Compound  Symmetry  System  Theory  Greatest distance of the primary recoil atom from its original site for an initial kinetic energy of 11.9 eV [Å]  Greatest distance of the primary recoil atom from its original site for an initial kinetic energy of 14.3 eV [Å]  Greatest distance of the primary recoil atom from its original site for an initial kinetic energy of 17.2 eV [Å]  Greatest distance of the primary recoil atom from its original site for an initial kinetic energy of 20.6 eV [Å]  Greatest distance of the primary recoil atom from its original site for an initial kinetic energy of 22.6 eV [Å]  Greatest distance of the primary recoil atom from its original site for an initial kinetic energy of 24.8 eV [Å]
silicon carbide  P63mc, #186  struck Si lattice atom, 4H, one of the symmetry-inequivalent sites, CN = 4 (C), 192-atom box, 0 K, PKA directed away from a NN ~3° off the bond line, 69° to the closest NN direction, 69° to c, impact parameter b = 1.6 Å for C at 3.2 Å downrange  r2SCAN molecular dynamics  1.69  1.90  2.15  2.47  2.70  3.93